First-principles data

IrPtSi2 [P21/m], (010) surface, 3.5 Å film by GGA-PBEsol => mean distance to the nearest neighbour 2.346 Å, distance between the film's outermost nuclei 2.422 Å, shortest distance between two atoms 2.335 Å
strontium hydride [Fm3̄m], (111) surface, 10.2 Å thick layer by GGA-PBE => ionization energy 4.17 eV
GaInN₂ [P3m1], neutral H in an interstitial position (Hᵢ), 36-atom supercell by GGA-PBE => largest shift of a host atom 0.524 Å
Al₄CoNiRu₂ [Cmmm] by PET-OMat-S (machine-learned potential) => shear modulus (Hill average) 98.85 GPa, Young's modulus (Hill average) 249.5 GPa, Poisson's ratio (Hill average) 0.262
Al₃InO₆ [R3], Zn replacing Al (Zn_Al) (site 1 of 3), on 1 of 12 sublattice sites by GGA-PBE => lattice constant a 5.036 Å, lattice constant c 13.52 Å, mean distance from the doped site to its 6 nearest neighbours 2.089 Å, change in volume per atom 1.686 %
hexagonal ditantalum nitride [P3̄1m] by GGA-PBEsol => density of states within about 0.4 eV of the Fermi level 0.361 states/eV per atom
Be₃Cd₂Mg₃S₈ [Cmm2] by GGA-PBE => electron effective mass 0.26 electron masses
Ga₄SSeTe₂ [P3m1], Ge replacing Ga (Ge_Ga) (site 1 of 4), on 1 of 16 sublattice sites by r2SCAN+D3(BJ) (remark: doubtful: the moment doesn't fit the electron count, so bands are partly filled on this k-mesh) => net spin moment of the cell 0.556 μB, largest spin moment on one atom 0.084 μB
NiSiV [F4̄3m] by optB86b-vdW => magnetic moment 0.30 μB per atom
SSe₃Sn₂ [Cm], isolated sheet, number of layers: 1 by r2SCAN+D3(BJ) (remark: doubtful) => electron effective mass 0.33 electron masses
MoTaW [Fmm2] by GGA-PBE => lattice constant a 3.211 Å, lattice constant b 4.588 Å, lattice constant c 13.55 Å, density 15.33 g/cm³, mean distance to the nearest neighbour 2.742 Å, shortest distance between two atoms 2.717 Å
N₄Si₂Sn [P2₁/m], (010) surface, 7.6 Å thick layer by r²SCAN => electron affinity 5.45 eV
GeSeTh [I4/mmm], neutral Th vacancy (V_Th), 30-site supercell, all Δμ = 0 relative to the elemental phases by SevenNet-l3i5 (machine-learned potential) => formation energy 3.43 eV
Si3C [P3m1], neutral Si vacancy (site 8 of 9), 36-atom cell, C-rich by r²SCAN => formation energy 0.21 eV
Ba₂NbO₆Ti [P4/mmm] by GGA-PBEsol => elastic constant C33 337.9 GPa, elastic constant C44 102.8 GPa, Poisson's ratio (Hill average) 0.252, longitudinal speed of sound in a polycrystal 7.046 km/s, transverse speed of sound in a polycrystal 4.058 km/s, elastic Debye temperature 570.0 K
PTe₃Zn [C2/m], isolated sheet, number of layers: 1 by optB88-vdW => ionization energy 5.11 eV
Ge₂NOP [Cc], (010) surface, 6.2 Å thick layer by GGA-PBEsol => ionization energy 5.67 eV
HfWN2 [P-6m2], (11-20) surface, 8.8 Å film by r²SCAN => surface energy 2.65 J/m²
Ge₅N₈Si [Pm] by GGA-PBEsol => density 4.955 g/cm³, mean distance to the nearest neighbour 1.807 Å, lattice constant a 7.973 Å, lattice constant b 3.054 Å, lattice constant c 7.988 Å, β of the conventional cell 119.9 °
anti-CdI2-type dititanium oxide [P3̄m1] by GGA-PBEsol => formation energy -1.93 eV per atom
CaH₄Rb₂ [I4/mmm], (001) surface, 7.3 Å thick layer by DFT-LDA => ionization energy 4.23 eV
Ge₂HfO₈Zr [I4̄] by GGA-PBEsol => formation energy -2.72 eV per atom
CdZn [P6̄m2], (112̄0) surface, 7.3 Å thick layer by revPBE => work function 3.58 eV
Si2CGe [R3m], neutral C vacancy, 28-atom cell, from the pure elements by GGA-PBE => formation energy -0.91 eV